{"formula": "Rh₆Pt", "sg": "C2/m", "xc": "r2SCAN+rVV10", "near-Fermi-level density of states (DOS, window half-width ≈ 0.2 eV) [states/eV per atom]": 1.320}
{"formula": "WCu₆Ti₅", "sg": "Cmmm", "xc": "PET-OMat-S (machine-learned potential)", "lowest zone-center optical phonon frequency (negative if imaginary) [cm⁻¹]": 12.94}